Within HSE06 ΔSCF on r2SCAN+rVV10 geometries, a surface Hf atom (bonded to 4 O and 2 F, and to Cl of the adsorbate; 1.1 Å below the adsorbate-free surface's top heavy atom) beside reacted SiCl4 (split into Cl3Si (on Hf and O) and Cl (on Hf)) on surface-fluorinated monoclinic HfO2(001) bearing 7.6 bridging fluorine atoms per square nanometer (0.95 nm⁻² coverage) (remark: its lab check passed, but had no case like this; one of several forms of this termination; the surface is metastable, as it has a lower form; other products may be lower; less sure for a transition metal in a compound) is found to have a ΔE_B(Hf 4f7/2) relative to the substrate line of 0.11 eV.